compound	symmetry	functional	single-crystal elastic constant C44 [GPa]	Voigt-Reuss-Hill Poisson ratio ν_VRH	isotropic aggregate VP [km/s]	transverse sound velocity vt of the polycrystalline aggregate [km/s]	θD^el [K]
Mg₂SrSb₂O₈	No. 147	MACE-MPA-0 (machine-learned potential)	14.55	0.356	4.930	2.328	297.9
Pd₉ScMg₂	No. 166	MACE-MPA-0 (machine-learned potential)	12.31	0.396	4.360	1.807	234.2